Relaxed structures from a DFT study of an As dangling bond (backed by two Ga and one As) near the interface of Al2O3 on As-terminated GaAs(001)

They can include metastable forms and reference structures, such as a clean host or a free molecule. Learned potentials proposed many of the starting structures, and made any amorphous part.

A periodic cell (Al56As56Ga48H4O78S), relaxed in r2SCAN:
243
Lattice="11.3358 0 0 0 11.3358 0 -0.0883 -0.3394 31.3893" pbc="T T T"
As 5.091 1.568 0.034
S 7.725 0.384 0.185
As 10.133 4.003 0.181
As 1.693 6.894 0.158
As 3.418 3.557 0.313
H 11.22 5.076 0.315
As 7.451 7.378 0.321
As 0.856 0.366 0.355
As 10.482 9.881 0.513
As 4.599 10.309 0.624
H 6.634 10.944 0.568
Ga 8.513 5.466 1.539
Ga 11.303 2.495 1.711
Ga 0.263 7.993 1.737
Ga 2.674 5.468 1.822
Ga 5.828 8.362 1.856
Ga 2.637 10.97 1.919
Ga 5.222 2.829 2.056
Ga 8.849 10.852 2.083
As 7.075 4.042 3.066
As 4.288 6.85 3.138
As 9.925 6.772 3.13
As 1.36 3.918 3.235
As 9.988 1.205 3.327
As 4.029 1.148 3.369
As 1.401 9.491 3.355
As 7.161 9.679 3.387
Ga 8.43 2.599 4.617
Ga 11.267 5.346 4.613
Ga 5.69 5.444 4.587
Ga 2.892 8.146 4.7
Ga 8.57 8.164 4.676
Ga 0.037 11.031 4.714
Ga 5.628 11.113 4.689
Ga 2.723 2.598 4.787
As 4.257 4.024 6.045
As 1.404 6.735 6.045
As 7.061 1.176 6.07
As 9.859 3.969 6.068
As 7.097 6.789 6.073
As 4.254 9.631 6.086
As 9.931 9.62 6.094
As 1.378 1.119 6.167
Ga 11.262 2.534 7.515
Ga 5.64 2.59 7.479
Ga 2.817 5.373 7.503
Ga 8.475 5.37 7.513
Ga 0.018 8.18 7.471
Ga 5.672 8.217 7.489
Ga 2.834 11.032 7.531
Ga 8.481 11.045 7.479
As 4.257 1.145 8.899
As 9.872 1.112 8.928
As 1.387 3.939 8.899
As 7.055 3.961 8.919
As 4.236 6.808 8.899
As 9.916 6.79 8.889
As 1.407 9.589 8.904
As 7.077 9.628 8.905
Ga 2.813 2.53 10.322
Ga 8.456 2.533 10.341
Ga 5.649 5.396 10.319
Ga 11.304 5.357 10.313
Ga 2.816 8.196 10.342
Ga 8.495 8.193 10.312
Ga 11.303 10.99 10.308
Ga 5.674 11.067 10.32
As 1.395 1.069 11.687
As 4.234 3.983 11.714
As 9.846 3.985 11.731
As 1.393 6.744 11.732
As 7.089 6.779 11.743
As 4.242 9.65 11.705
As 9.878 9.593 11.748
As 7.089 1.108 11.777
Ga 11.253 2.478 13.022
Ga 5.683 2.603 13.12
Ga 11.265 8.115 13.128
Ga 5.683 8.253 13.09
Ga 2.806 5.344 13.178
Ga 2.831 11.039 13.154
Ga 8.495 11.005 13.226
Ga 8.447 5.365 13.255
As 1.362 3.795 14.438
As 9.957 1.114 14.545
As 4.255 1.222 14.491
As 4.294 6.843 14.507
As 1.384 9.521 14.467
As 7.037 9.569 14.624
As 7.035 3.922 14.688
As 9.906 6.757 14.676
Ga 5.662 -0.17 15.905
Ga 11.227 5.058 15.905
Ga 2.833 8.206 15.926
Ga 0.112 10.995 15.911
Ga 2.793 2.519 16.002
Ga 5.486 5.337 16.03
Ga 8.529 2.448 16.076
Ga 8.536 8.248 16.134
As 1.912 6.094 17.004
As 9.577 10.17 17.15
As 3.713 10.219 17.154
As 1.854 0.625 17.4
As 3.694 4.374 17.44
As 7.037 1.051 17.538
As 10.137 3.591 17.486
As 7.054 6.694 17.505
H 5.939 2.139 17.7
H 1.422 6.329 18.415
Al 8.697 5.193 18.574
Al 10.036 9.821 19.412
Al 4.248 10.234 19.507
O 9.737 6.09 19.673
Al 6.394 7.37 19.73
O 10.902 8.304 19.94
O 5.065 8.702 20.017
O 5.321 0.262 20.091
O 8.188 4.306 20.128
O 8.402 10.1 20.113
O 2.727 1.962 20.24
O 2.24 7.462 20.23
O 2.573 10.279 20.155
Al 7.268 0.089 20.32
Al 1.48 0.542 20.391
O 5.476 3.224 20.407
Al 1.195 9.042 20.381
O 0.064 10.625 20.403
O 5.132 6.23 20.457
O 8.255 1.567 20.559
Al 4.442 1.77 20.559
O 0.259 1.935 20.594
O 0.358 4.605 20.603
Al 3.943 7.524 20.717
Al 7.244 3.039 20.795
O 2.845 4.656 20.793
Al 1.551 5.883 20.783
O 7.744 7.712 20.8
Al 1.538 3.24 20.92
Al 9.89 4.726 20.901
Al 9.597 7.395 20.902
Al 4.592 4.669 21.132
Al 9.987 1.628 21.276
Al 7.875 9.194 21.882
O 9.693 3.239 22.053
O 9.74 6.025 22.147
O 9.616 8.866 22.137
O 7.212 10.878 22.127
O 1.071 9.017 22.156
O 1.781 0.581 22.256
O 4.385 1.676 22.326
Al 10.945 10.085 22.377
O 10.149 0.365 22.483
O 1.332 6.332 22.506
O 3.762 7.677 22.452
O 7.006 2.885 22.572
O 4.834 4.496 22.85
O 1.495 3.413 22.862
O 4.167 10.21 22.878
Al 3.412 0.349 23.005
Al 2.067 7.879 23.026
O 6.678 8.488 23.183
Al 4.933 8.777 23.277
Al 5.446 2.57 23.424
Al 8.564 3.021 23.402
Al 1.354 1.765 23.535
Al 1.323 5.019 23.695
Al 7.5 0.174 23.771
Al 9.529 5.9 23.864
O 8.629 1.504 24.216
O 11.221 10.295 24.175
O 5.984 0.902 24.319
O 8.49 4.475 24.35
O 8.755 7.346 24.45
Al 10.052 0.365 24.491
O 2.734 1.091 24.476
O 8.665 10.355 24.536
O -0.043 1.79 24.551
Al 4.589 5.009 24.593
O 11.089 5.319 24.61
O 2.755 5.556 24.611
O 2.042 8.451 24.68
Al 6.72 7.626 24.834
O 4.975 3.276 24.937
O 4.914 8.196 24.945
O 6.272 5.894 25.017
Al 9.102 8.839 25.349
Al 0.76 9.486 25.418
Al 7.494 4.859 25.812
Al 3.461 8.94 25.826
Al 5.568 0.311 25.945
O 4.211 10.545 25.87
Al 2.847 0.503 26.169
Al -0.017 1.951 26.323
O 7.578 8.433 26.286
O 10.7 8.715 26.308
O 10.336 0.468 26.43
Al 10.805 5.075 26.42
Al 2.731 5.954 26.432
O 1.888 10.321 26.41
O 4.148 4.953 26.491
O 8.986 5.564 26.612
Al 4.738 3.301 26.712
O 6.999 -0.041 26.769
O 4.443 1.456 26.81
O 1.694 1.845 26.782
O 10.595 3.419 26.924
O 6.569 3.805 26.944
O 1.096 5.551 26.936
O 3.146 7.619 26.981
Al 7.735 8.306 28.019
Al 11.069 8.615 28.143
Al 10.342 0.234 28.189
O 3.779 3.055 28.435
Al 8.828 5.569 28.392
Al 6.957 0.034 28.487
Al 1.721 2.287 28.529
O 7.412 6.632 28.519
O 0.189 10.278 28.644
O 11.158 1.712 28.699
Al 6.839 3.48 28.688
O 10.533 5.43 28.688
O 0.999 7.533 28.675
O 9.384 8.534 28.697
Al 4.474 1.301 28.806
O 6.333 1.818 28.834
Al 2.916 7.626 28.8
O 5.152 10.973 28.801
O 8.799 -0.083 28.924
Al 10.532 3.471 28.922
O 8.521 3.904 28.889
Al 1.023 5.658 28.881
O 2.9 5.776 28.926
O 2.633 0.82 29.022
O 1.045 3.815 29.092
O 2.929 9.384 29.246
O 7.055 9.455 29.171
O 4.807 7.695 29.302
O 5.666 4.748 29.435
Al 1.749 10.675 29.502
Al 3.88 4.413 29.587
Al 4.732 9.48 29.643
Al 6.072 6.488 29.746
Al 8.68 9.783 30.033

A periodic cell (Al56As56Ga48H4O78S), relaxed in r2SCAN:
243
Lattice="11.3358 0 0 0 11.3358 0 -0.0883 -0.3394 31.3893" pbc="T T T"
As 1.576 6.974 0.142
As 10.142 3.997 0.171
As 3.557 3.534 0.265
As 0.816 0.366 0.378
H 11.223 5.072 0.353
As 7.472 7.289 0.359
As 10.237 10.001 0.581
As 4.802 10.13 0.766
As 6.445 0.617 1.263
Ga 2.644 5.373 1.606
Ga 8.474 5.359 1.553
Ga 11.259 2.456 1.713
Ga 0.112 8 1.723
Ga 5.203 2.71 1.867
Ga 5.815 8.147 1.914
Ga 2.689 10.961 1.91
Ga 8.53 10.84 2.256
As 7.009 3.943 3.051
As 4.198 6.706 3.103
As 9.871 6.701 3.142
As 1.344 3.889 3.171
As 9.904 1.157 3.326
As 1.37 9.46 3.285
As 4.011 1.13 3.361
As 7.066 9.448 3.548
Ga 8.378 2.568 4.622
Ga 5.624 5.345 4.557
Ga 11.249 5.275 4.587
Ga 2.83 8.065 4.64
Ga -0.006 10.968 4.676
Ga 5.553 11.022 4.721
Ga 2.666 2.564 4.753
Ga 8.553 8.009 4.774
As 4.211 3.947 6.047
As 1.364 6.674 6.031
As 1.33 1.066 6.135
As 7.018 1.107 6.06
As 9.827 3.92 6.066
As 7.023 6.663 6.105
As 4.167 9.543 6.083
As 9.91 9.555 6.093
Ga 5.597 2.515 7.475
Ga 11.225 2.479 7.502
Ga 2.782 5.316 7.493
Ga 8.434 5.287 7.533
Ga -0.008 8.12 7.471
Ga 5.62 8.148 7.481
Ga 2.772 10.974 7.519
Ga 8.447 10.985 7.467
As 4.208 1.079 8.892
As 9.838 1.056 8.921
As 1.349 3.886 8.892
As 7.012 3.882 8.929
As 4.194 6.747 8.903
As 9.876 6.736 8.886
As 1.365 9.534 8.912
As 7.036 9.569 8.89
Ga 2.778 2.48 10.315
Ga 8.426 2.472 10.342
Ga 5.616 5.341 10.317
Ga 11.27 5.308 10.306
Ga 2.784 8.147 10.343
Ga 8.459 8.145 10.306
Ga 11.265 10.941 10.309
Ga 5.638 11.012 10.309
As 1.362 1.023 11.688
As 4.199 3.933 11.714
As 9.813 3.938 11.727
As 1.358 6.698 11.731
As 7.056 6.73 11.741
As 9.839 9.548 11.75
As 4.212 9.601 11.706
As 7.053 1.055 11.775
Ga 11.227 2.442 13.02
Ga 5.657 2.562 13.116
Ga 11.236 8.077 13.126
Ga 5.658 8.211 13.089
Ga 2.776 5.304 13.176
Ga 2.807 10.999 13.151
Ga 8.465 10.968 13.227
Ga 8.422 5.324 13.252
As 1.333 3.76 14.442
As 9.929 1.085 14.546
As 4.232 1.185 14.491
As 4.265 6.806 14.507
As 1.358 9.486 14.468
As 7.011 9.532 14.624
As 7.009 3.885 14.69
As 9.882 6.719 14.675
Ga 11.206 5.028 15.912
Ga 2.808 8.173 15.928
Ga 0.09 10.97 15.906
Ga 5.639 11.13 15.906
Ga 2.775 2.492 15.997
Ga 5.464 5.306 16.03
Ga 8.512 2.426 16.082
Ga 8.517 8.217 16.126
As 1.894 6.061 17.014
As 9.554 10.144 17.14
As 3.687 10.194 17.156
As 1.832 0.605 17.398
As 3.677 4.341 17.443
As 7.023 1.019 17.54
As 10.107 3.579 17.504
As 7.034 6.685 17.499
H 5.926 2.106 17.716
H 1.404 6.293 18.429
Al 8.692 5.216 18.578
Al 10.047 9.849 19.401
Al 4.256 10.265 19.498
O 9.744 6.124 19.662
Al 6.408 7.4 19.719
O 10.919 8.337 19.938
O 5.084 8.739 20.011
O 5.32 0.296 20.082
O 8.186 4.359 20.147
O 8.42 10.144 20.111
O 2.742 2.003 20.237
O 2.256 7.503 20.217
O 2.587 10.319 20.162
Al 7.278 0.137 20.277
Al 1.491 0.583 20.373
O 5.488 3.259 20.408
O 5.146 6.264 20.448
Al 1.211 9.079 20.374
O 0.074 10.661 20.395
O 8.262 1.616 20.542
Al 4.454 1.805 20.557
O 0.272 1.977 20.583
O 0.369 4.647 20.597
Al 3.959 7.558 20.7
Al 7.252 3.081 20.804
O 2.859 4.698 20.783
Al 1.563 5.924 20.77
O 7.762 7.755 20.78
Al 1.551 3.285 20.911
Al 9.902 4.771 20.898
Al 9.609 7.432 20.894
Al 4.604 4.706 21.127
Al 9.995 1.676 21.258
Al 7.889 9.25 21.85
O 9.706 3.283 22.043
O 9.761 6.071 22.144
O 9.626 8.914 22.129
O 1.085 9.058 22.149
O 7.218 10.933 22.107
O 1.79 0.629 22.244
O 4.414 1.704 22.328
O 3.782 7.719 22.435
Al 10.957 10.136 22.352
O 10.15 0.413 22.465
O 1.351 6.376 22.495
O 7.019 2.917 22.582
O 4.852 4.534 22.845
O 1.518 3.467 22.855
O 4.17 10.249 22.907
Al 3.417 0.388 22.99
Al 2.09 7.921 23.011
O 6.697 8.536 23.155
Al 4.954 8.816 23.258
Al 5.457 2.612 23.433
Al 8.586 3.075 23.398
Al 1.374 1.82 23.522
Al 7.525 0.234 23.741
Al 1.34 5.073 23.695
Al 9.556 5.954 23.865
O 11.244 10.361 24.146
O 8.653 1.559 24.211
O 8.516 4.529 24.342
O 6.028 0.939 24.367
O 8.764 7.399 24.441
Al 10.077 0.427 24.476
O 2.751 1.13 24.462
O -0.024 1.859 24.531
O 8.676 10.423 24.542
Al 4.603 5.062 24.585
O 11.112 5.384 24.621
O 2.773 5.616 24.605
O 2.078 8.498 24.664
Al 6.745 7.674 24.804
O 4.951 3.317 24.934
O 4.94 8.244 24.928
O 6.294 5.943 24.99
Al 9.119 8.896 25.326
Al 0.795 9.545 25.37
Al 7.518 4.919 25.801
Al 3.5 8.99 25.815
O 4.257 10.589 25.931
Al 5.619 0.36 26.001
Al 2.864 0.55 26.151
Al 0.012 2.025 26.303
O 7.58 8.513 26.259
O 10.737 8.769 26.253
O 10.381 0.529 26.402
Al 10.83 5.149 26.447
Al 2.755 6.025 26.43
O 1.91 10.37 26.382
O 4.179 5.033 26.481
O 8.997 5.636 26.604
Al 4.743 3.373 26.709
O 4.439 1.508 26.811
O 1.716 1.895 26.772
O 10.615 3.481 26.919
O 6.582 3.866 26.916
O 1.132 5.611 26.944
O 6.964 0.057 26.974
O 3.187 7.689 26.988
Al 7.716 8.378 27.987
Al 11.133 8.658 28.062
Al 10.425 0.292 28.151
O 3.686 3.143 28.396
Al 8.837 5.652 28.387
Al 1.77 2.388 28.518
O 7.413 6.716 28.511
O 1.048 7.608 28.641
O 9.436 8.506 28.596
O 0.232 10.311 28.621
Al 6.977 0.134 28.703
Al 4.428 1.389 28.719
O 11.199 1.776 28.684
Al 6.81 3.61 28.68
O 10.551 5.498 28.653
Al 2.954 7.702 28.808
O 8.922 -0.108 28.895
O 6.135 2.021 28.867
Al 10.559 3.533 28.921
O 8.505 3.991 28.881
Al 1.046 5.738 28.923
O 2.648 0.885 29.04
O 2.925 5.86 28.966
O 5.171 -0.213 29.076
O 1.055 3.891 29.109
O 7.156 9.517 29.236
O 4.846 7.8 29.315
O 2.959 9.455 29.34
O 5.648 4.859 29.375
Al 1.755 10.74 29.535
Al 3.892 4.474 29.605
Al 6.085 6.564 29.755
Al 4.745 9.557 29.758
Al 8.876 9.712 29.872
S 7.604 1.126 30.965
H 8.77 0.537 31.325

A periodic cell (Al56As56Ga48H4O78S, charge -4), relaxed in HSE06:
243
Lattice="11.3358 0 0 0 11.3358 0 -0.0883 -0.3394 31.3893" pbc="T T T"
As 1.711 6.85 0.056
As 3.892 3.413 0.226
As 10.145 3.937 0.217
As 0.9 0.277 0.311
H 11.274 4.961 0.254
As 7.633 7.413 0.26
As 6.712 0.299 0.625
As 10.356 9.938 0.578
As 4.864 10.045 0.763
Ga 2.835 5.214 1.483
Ga 5.607 2.388 1.628
Ga 8.606 5.39 1.559
Ga 0.264 7.976 1.623
Ga 0.01 2.333 1.668
Ga 5.922 8.13 1.873
Ga 2.821 10.939 1.866
Ga 8.543 10.867 2.073
As 7.154 3.861 2.98
As 4.334 6.615 3.033
As 1.474 3.801 3.083
As 10.035 6.696 3.117
As 1.512 9.411 3.239
As 4.246 1.071 3.26
As 9.989 1.06 3.279
As 7.212 9.427 3.483
Ga 0.064 5.204 4.524
Ga 5.749 5.239 4.489
Ga 2.854 2.487 4.636
Ga 8.538 2.53 4.575
Ga 2.986 8.005 4.58
Ga 0.104 10.901 4.621
Ga 8.673 7.987 4.729
Ga 5.695 10.954 4.66
As 7.158 1.053 6.022
As 4.338 3.876 6.018
As 9.988 3.86 6.043
As 1.512 6.612 5.989
As 7.158 6.586 6.049
As 1.491 1.003 6.062
As 4.326 9.469 6.057
As 10.04 9.501 6.082
Ga 0.134 8.056 7.445
Ga 0.054 2.409 7.473
Ga 5.733 2.443 7.451
Ga 8.574 5.226 7.503
Ga 2.918 5.253 7.476
Ga 5.767 8.062 7.469
Ga 2.915 10.903 7.474
Ga 8.578 10.939 7.458
As 4.343 1.002 8.878
As 9.983 0.999 8.92
As 1.492 3.822 8.898
As 7.151 3.814 8.913
As 4.334 6.668 8.915
As 10.018 6.671 8.871
As 1.513 9.473 8.893
As 7.178 9.502 8.893
Ga 2.914 2.393 10.327
Ga 5.752 5.241 10.345
Ga 0.068 5.252 10.325
Ga 8.62 8.084 10.322
Ga 0.088 10.883 10.317
Ga 5.767 10.941 10.33
Ga 8.55 2.409 10.363
Ga 2.921 8.088 10.358
As 1.499 0.958 11.732
As 4.344 3.803 11.75
As 9.95 3.871 11.747
As 7.203 6.658 11.737
As 4.329 9.549 11.742
As 7.176 0.986 11.812
As 1.492 6.647 11.761
As 10.026 9.482 11.767
Ga 0.022 2.386 13.088
Ga 5.803 8.139 13.1
Ga 2.909 5.204 13.177
Ga 0.089 8.055 13.231
Ga 8.652 10.914 13.239
Ga 5.729 2.402 13.255
Ga 8.551 5.255 13.285
Ga 2.927 10.936 13.254
As 1.468 3.711 14.498
As 4.387 6.704 14.456
As 10.079 1.014 14.62
As 1.506 9.475 14.642
As 7.185 9.491 14.581
As 4.276 1.066 14.709
As 7.127 3.813 14.721
As 10.003 6.67 14.71
Ga 0.002 4.994 15.967
Ga 5.59 5.274 16.041
Ga 3.069 8.116 15.974
Ga 5.749 10.913 16.015
Ga 8.644 2.377 16.138
Ga 2.743 2.422 16.236
Ga 8.591 8.154 16.152
Ga 0.276 11.004 16.154
As 2.048 6.041 17.019
As 9.606 10.113 17.149
As 4.741 9.171 17.361
As 3.803 4.341 17.477
As 7.138 6.604 17.53
As 7.098 0.982 17.561
As 10.225 3.555 17.56
As 1.817 0.716 17.688
H 5.995 2.068 17.675
H 1.639 6.362 18.435
Al 8.772 5.18 18.574
Al 9.996 9.885 19.442
Al 4.15 10.299 19.394
Al 6.288 7.539 19.643
O 9.746 6.12 19.703
O 5.216 0.358 20.039
O 10.864 8.373 19.975
O 8.193 4.347 20.129
O 8.354 10.192 20.108
Al 7.189 0.172 20.242
O 2.511 10.312 20.15
Al 1.401 0.663 20.345
O 2.176 7.525 20.339
O 5.051 8.864 20.291
O 2.672 2.097 20.356
O 5.043 6.345 20.421
Al 1.145 9.123 20.441
O 5.418 3.298 20.461
O -0.009 10.699 20.47
O 8.2 1.63 20.571
Al 4.371 1.824 20.597
O 0.191 2.041 20.698
O 7.695 7.791 20.704
Al 7.216 3.107 20.771
O 0.33 4.704 20.757
Al 3.893 7.65 20.797
O 2.785 4.741 20.885
Al 9.53 7.451 20.889
Al 9.859 4.789 20.961
Al 1.518 5.975 20.975
Al 1.48 3.322 21.063
Al 4.529 4.788 21.087
Al 9.918 1.686 21.322
Al 7.795 9.288 21.777
O 9.624 3.293 22.089
O 9.521 8.936 22.105
O 7.091 10.955 22.071
O 9.707 6.113 22.172
O 0.997 9.094 22.222
O 1.726 0.713 22.314
O 4.391 1.725 22.391
Al 10.847 10.137 22.395
O 10.057 0.414 22.52
O 6.954 3.024 22.534
O 3.727 7.74 22.535
O 1.373 6.434 22.697
O 4.745 4.607 22.85
O 1.445 3.513 23.019
O 3.882 10.236 23.016
Al 3.34 0.47 23.129
Al 2.059 8.046 23.125
O 6.627 8.577 23.086
Al 5.339 2.935 23.229
Al 4.905 8.928 23.227
Al 8.482 3.074 23.416
Al 1.227 1.836 23.628
Al 7.304 0.151 23.776
Al 1.372 5.123 23.897
Al 9.542 5.987 23.898
O 8.414 1.533 24.181
O 11.013 10.249 24.222
O 8.498 4.557 24.311
O 8.678 7.441 24.37
Al 9.87 0.405 24.483
O 5.787 0.473 24.501
O 8.536 10.417 24.519
O 2.6 1.178 24.579
O 11.086 1.83 24.56
Al 4.626 5.046 24.723
O 11.086 5.475 24.702
Al 6.741 7.722 24.723
O 2.849 5.544 24.803
O 2.017 8.596 24.805
O 5.25 3.312 24.899
O 4.975 8.337 24.902
O 6.251 5.995 24.991
Al 9.098 8.917 25.269
Al 0.651 9.58 25.494
Al 7.551 5.006 25.757
Al 3.545 8.824 25.833
Al 5.338 0.189 26.149
O 7.518 8.615 26.166
Al 2.543 0.669 26.324
Al 11.008 2.066 26.34
O 10.614 8.677 26.306
O 3.927 10.476 26.253
O 10.042 0.558 26.457
Al 10.776 5.287 26.532
O 8.932 5.838 26.49
O 1.417 10.681 26.503
O 4.298 4.782 26.592
Al 5.119 3.21 26.703
O 4.205 1.536 26.794
O 1.37 2.084 26.758
Al 2.873 5.797 26.754
O 10.321 3.59 26.941
O 6.861 3.886 26.899
O 1.165 5.465 26.961
O 3.293 7.555 27.008
O 6.709 0.108 27.155
Al 7.489 8.549 27.886
Al 10.932 8.325 28.137
Al 10.183 0.137 28.191
O 10.56 6.304 28.234
Al 8.804 6.141 28.255
O 7.175 6.876 28.319
Al 1.354 2.443 28.532
O 5.304 2.883 28.509
O 1.161 7.651 28.649
Al 4.013 1.545 28.718
O 10.852 1.735 28.685
O 2.968 3.076 28.731
Al 6.871 3.875 28.72
O 9.149 8.43 28.655
O -0.041 10.113 28.652
O 2.297 0.779 28.751
O 2.949 5.749 28.79
Al 2.982 7.689 28.835
Al 6.861 0.065 28.87
Al 10.159 3.465 28.88
O 8.608 4.512 28.914
Al 1.008 5.764 28.863
O 8.733 -0.298 29.086
O 0.511 4.007 29.086
O 5.004 0.093 29.231
O 6.794 9.519 29.201
O 2.944 9.492 29.253
Al 1.581 10.598 29.285
Al 4.048 4.296 29.419
O 5.689 5.071 29.444
O 4.739 7.856 29.395
Al 6.063 6.74 29.743
Al 4.695 9.683 29.739
S 7.353 2.074 29.976
Al 8.605 9.531 30.096
H 8.647 1.96 30.314
